* LiOsMoO$_{6}$ (space group P321): r2SCAN volume per atom 10.2 A^3/atom